1. Pd5AuSb [P4/mmm]: PBEsol+DMFT largest local d moment surviving at long times in the paramagnet 0.026 μ_B, max. d-shell μ_inst 0.670 μ_B, effective mass enhancement 1.040
2. MgZnMo2O8 [P2], +2.25% shear strain between [010] and [001]: PET-OMAD-S (machine-learned potential) E(ε) − E(0) 0.871 meV/atom, σ_shear 1.120 GPa
3. Ti2Au2Al3Ga [Fmmm]: PBEsol volume per atom 16 A^3/atom
4. BaCaZn2Sn2 [Imm2], at 4 GPa: PET-MAD-S 1.6 (machine-learned potential) volume per atom 26 A^3/atom
5. Cs2CuCl3Br [I4mm]: MACE-MPA-0 (machine-learned potential) formation energy from the elements -1.4 eV per atom
6. Gd3Sn7 [Cmmm]: HSE06 magnetic moment 2.1 μB/atom
7. beta-molybdenum digermanide [I4/mmm], -1.2% biaxial strain in the (100) plane: PET-OMat-S (machine-learned potential) E(ε) − E(0) 4.587 meV/atom, average in-plane normal stress (+ tensile, − compressive) -4.055 GPa
8. LaTlSe2 [R-3m]: r²SCAN conduction-band effective mass 1.25 m_0